Computed values

Compound	Space group	Case	Method	Result
orthorhombic RbKAlF5	Pmmm, orthorhombic	neutral K monovacancy (V_K), 32-atom cell	DFT-PBEsol	calculated widest DOS gap near the Fermi level EF 6.683 eV; calculated HOMO-LUMO gap 0.000 eV
cubic perovskite SrSiO3	-	Ge replacing Si (Ge_Si), 1 in 8	hybrid DFT (HSE06)	calculated widest DOS gap near the Fermi level EF 4.137 eV; calculated HOMO-LUMO gap 4.137 eV
rhombohedral Cs3Ag3P2	R-3m, rhombohedral	neutral Cs monovacancy (V_Cs) (14-fold site), 32-atom cell	hybrid DFT (HSE06)	calculated widest DOS gap near the Fermi level EF 2.107 eV; calculated HOMO-LUMO gap 0.000 eV
ZnTiN2	I-42d	neutral F interstitial, 40-atom cell	DD-RSH-CAM	calculated widest DOS gap near the Fermi level EF 2.314 eV; calculated HOMO-LUMO gap 0.533 eV; maximum site-projected spin moment 0.452 Bohr magnetons